Calculated properties

1. amorphous oxide of Ga and Zn in the atomic ratio 1:5, Zn atom (bonded to 4 O; to 5 O without the defect; 3.94 Å from the defect) at an O vacancy holding one H (charge +1; as H on metal; the missing O was bonded to 2 Ga and 1 Zn; nearest metals Ga at 1.7 Å, Zn at 2.0 Å, Ga at 2.9 Å, Zn at 3.1 Å and Ga at 3.4 Å): LAK on r2SCAN geometries (remark: such values missed their lab check; a learned potential made the glass) electric quadrupole interaction constant C_Q(⁶⁷Zn) -23.6 MHz
2. amorphous In-Ga-Zn oxide (In:Ga:Zn = 1:3:2), Zn atom (bonded to 4 O; 3.00 Å from the defect) at interstitial H (charge -1; as a hydroxyl; nearest metals Ga at 2.3 Å, Zn at 2.5 Å, Zn at 3.0 Å, In at 3.2 Å and Zn at 3.4 Å): HSE06 on r2SCAN geometries (remark: such values missed their lab check; a learned potential made the glass; metals trap two of the electrons, and in HSE06 such forms are almost never as stable as charge +1) electric quadrupole interaction constant C_Q(⁶⁷Zn) 21.5 MHz
3. amorphous oxide of Ga and Zn in the atomic ratio 1:2, Zn atom (with a share of the trapped electrons; neighbours O at 1.93, 2.04 and 2.05 Å; nearest metal Zn at 2.48 Å; 4.13 Å from the defect) at interstitial H (charge -1; as a hydroxyl; nearest metals Zn at 2.3 Å, Zn at 2.4 Å, Zn at 2.6 Å, Zn at 2.7 Å and Ga at 3.0 Å): LAK on r2SCAN geometries (remark: such values missed their lab check; a learned potential made the glass; metals trap two of the electrons, and in HSE06 such forms are almost never as stable as charge +1; includes a lasting rearrangement of the glass) electric quadrupole interaction constant C_Q(⁶⁷Zn) -17.0 MHz, quadrupolar asymmetry parameter η_Q 0.49
4. amorphous oxide of In and Zn in the atomic ratio 1:2, Zn atom (bonded to 4 O and 1 H; to 4 O without the defect; 2.09 Å from the defect) at interstitial H (charge -1; as H on metal; nearest metals In at 1.8 Å, Zn at 1.9 Å, Zn at 2.1 Å, In at 2.9 Å and In at 2.9 Å): HSE06 on r2SCAN geometries (remark: such values missed their lab check; a learned potential made the glass; usually not the lowest form at this charge) electric quadrupole interaction constant C_Q(⁶⁷Zn) -14.8 MHz
5. amorphous oxide of Ga and Zn in the atomic ratio 1:1, Zn atom (bonded to 4 O; 2.59 Å from the defect) at interstitial H (charge -1; as a hydroxyl; nearest metals Ga at 2.5 Å, Ga at 2.6 Å, Zn at 2.6 Å, Zn at 2.9 Å and Zn at 3.4 Å): HSE06 on r2SCAN geometries (remark: such values missed their lab check; a learned potential made the glass; metals trap two of the electrons; includes a lasting rearrangement of the glass; the sign means little, as η is near 1) electric quadrupole interaction constant C_Q(⁶⁷Zn) -26.8 MHz
6. amorphous oxide of In and Zn in the atomic ratio 1:5, Zn atom (bonded to 4 O; 3.20 Å from the defect) at interstitial H (charge -1; as H on metal; nearest metals In at 1.8 Å, Zn at 1.8 Å, Zn at 2.8 Å, Zn at 2.9 Å and Zn at 3.0 Å): LAK on r2SCAN geometries (remark: such values missed their lab check; a learned potential made the glass; usually not the lowest form at this charge) electric quadrupole interaction constant C_Q(⁶⁷Zn) -11.5 MHz
7. amorphous In-Ga-Zn oxide (In:Ga:Zn = 4:2:3), Zn atom (bonded to 4 O; 3.84 Å from the defect) at an O vacancy holding one H (charge -1; as H on metal; the missing O was bonded to 1 In, 1 Ga and 1 Zn; nearest metals Ga at 1.8 Å, Zn at 2.5 Å, In at 2.6 Å, Zn at 3.0 Å and In at 3.5 Å): r²SCAN (remark: such values missed their lab check; a learned potential made the glass; it may ionize in a larger cell; metals trap two of the electrons, and in HSE06 such forms are almost never as stable as charge +1) electric quadrupole interaction constant C_Q(⁶⁷Zn) 20.2 MHz, quadrupolar asymmetry parameter η_Q 0.20
8. In-Ga-Zn oxide (amorphous, 2:1:2 metal atomic ratio), Zn atom (bonded to 4 O; 3.40 Å from the defect) at interstitial H (charge -1; as H on metal; nearest metals Ga at 1.6 Å, Ga at 1.9 Å, Zn at 3.1 Å, In at 3.1 Å and Ga at 3.4 Å): HSE06 on r2SCAN geometries (remark: such values missed their lab check; a learned potential made the glass; usually not the lowest form at this charge; includes a lasting rearrangement of the glass) electric quadrupole interaction constant C_Q(⁶⁷Zn) 34.8 MHz